Simulation summary

[DFT (PBE)] BaSrF4 (Pmn21): calculated bandgap = 6.89 eV
[DFT (PBEsol)] β-zirconium, at 0.5 GPa: electronic density of states near the Fermi level (within about 0.2 eV) = 1.819 states/eV per atom, Fermi-surface average of vF = 4.011 10⁵ m/s
[SevenNet-l3i5 (machine-learned potential)] Zn3Mg4O7 (R-3m): compression modulus = 155 GPa
[PBE+U] Fe3Ca2O5 (C2/m): E_f = -2.15 eV per atom
[DFT (PBE)] ordered InGa0.5Al0.5O3 (P-6m2), -0.75% biaxial strain in the (0001) plane: strain energy = 1.255 meV per atom, average in-plane normal stress (+ tensile, − compressive) = -2.344 GPa
[DFT (PBE)] NbBi2NaO6 (P4mm): electron band mass = 0.43 m_0
[DFT (PBE)] AgNaCl2 (P4/mmm), +2.4% biaxial strain in the (110) plane: strain energy = 3.955 meV per atom, average in-plane normal stress (+ tensile, − compressive) = 1.082 GPa
[DFT (PBE)] PbZnPSb (Pmm2): mean atomic volume = 29.1 A^3/atom
[DFT (PBE)] VTaS5 (C2/m): E_f = -0.56 eV per atom
[DFT (r2SCAN)] RuCo (Cmcm) (remark: doubtful): Fermi-surface average of vF = 2.591 10⁵ m/s
[HSE06@PBE] zinc blende ZnSe (F-43m): calculated minimum vertical band gap = 2.392 eV [experiment: band gap = 2.7 eV (p-type)]
[DFT (PBEsol)] ordered Mg0.25Cd0.25Zn0.5Se (Amm2): E_f = -0.72 eV per atom
[DFT (r2SCAN)] SnAg (P4/mmm): electronic density of states near the Fermi level (within about 0.2 eV) = 0.337 states/eV per atom, Fermi-surface average of vF = 12.74 10⁵ m/s
[DFT (r2SCAN)] ordered TiTa0.5Nb0.5Co4 (R3m), at 7.5 GPa: mean atomic volume = 11.9 A^3/atom
[PET-OMat-S (machine-learned potential)] ordered Sn0.5Ge0.5O2 (P2_1/c), +0.5% biaxial strain in the (001) plane: strain energy = 0.501 meV per atom, average in-plane normal stress (+ tensile, − compressive) = 1.431 GPa
[DFT (PBE)] CrNbTa2N4 (P3m1) (remark: doubtful): mean atomic volume = 12.5 A^3/atom
[DFT (PBEsol)] ordered Mg0.75Cd0.25S (P-43m): electron band mass = 0.23 m_0
[DFT (PBEsol)] Ti2Sc2O7 (C2/m), +0.75% uniaxial strain along [100]: calculated bandgap = 3.69 eV
[DFT (r2SCAN)] ordered Co2Hf0.5Zr0.5V2 (Cmmm): electronic density of states near the Fermi level (within about 0.2 eV) = 0.616 states/eV per atom
[WC] CaBe2Ge2-type Ni2LaAs2, -3.6% biaxial strain in the (001) plane: electronic density of states near the Fermi level (within about 0.2 eV) = 0.505 states/eV per atom
[vdW-DF-C09] InSb3Se6 (R3m) (remark: doubtful: the gap is so narrow that the bands may be inverted): electron band mass = 0.34 m_0
[DFT (PBEsol)] Ti4CN3 (Cmmm): E_f = -1.72 eV per atom
[PBE+D3(BJ)] CdI2-type titanium ditelluride: calculated density = 6.677 g/cm³, mean NN distance = 2.748 Å, unit cell dimension a = 3.694 Å, c lattice constant = 6.378 Å, average Ti-site bond length (6 nearest neighbors) = 2.748 Å [experiment: density = 6.28 g/cm³, a = 3.764 Å (CdI2 type, X-ray diffraction)]
[DFT (PBE)] ordered Mg0.75Zn0.25O (P3m1): electron band mass = 0.31 m_0